Simulation summary

## cubic TaRuFe$_{4}$ (F$\bar{4}$3m)
r2SCAN results
remark: doubtful
K$_{0}$: 199 GPa

## BaTa2P2 (I4/mmm), on the lattice of BaV2P2
PBEsol results
ρλ figure of merit for c-axis transport: 29.88 10⁻¹⁶ Ω m²

## monoclinic MgGdSc$_{2}$Pt$_{2}$ (C2/m)
PBEsol results
DOS near E$_{F}$ (about ±0.4 eV): 0.846 states/eV per atom
spin polarization P close to the Fermi level: -11.39 %
highest phonon frequency at q = 0 for the cell used in the calculation: 300.9 cm^-1
largest local spin magnetic moment μ$_{spin}$: 7.053 μB

## cubic rubidium hexafluoroplatinate(IV) (Fm$\bar{3}$m)
PBEsol results
V/N: 17.6 Å³ per atom